* Sr$_{3}$V$_{2}$O$_{8}$ (strontium orthovanadate) (C2): r²SCAN (remark: doubtful) directionally averaged hole effective mass (harmonic mean) 2.081 m_e